We ran r2SCAN + T-matrix and Boltzmann transport on Co on Zn's site in wurtzite ZnO (P63mc) (neutral, 3 unpaired electrons, 1e20 defects/cm³) (remark: this method missed its lab check; leaves out scattering by the defect's spin or reorientation; the change in the bonds probably reaches beyond the atoms calculated; the longest shear waves are probably too slow) and found that its mean phonon scattering rate at 0.5 THz due solely to defect-induced IFC changes is 0.0014 ns⁻¹ and its mean phonon scattering rate at 1 THz due solely to defect-induced IFC changes is 0.017 ns⁻¹.